rev-vdW-DF2 gives hexagonal Ti2Ge [P-62m, #189] a V/N of 16.1 Å³ per atom.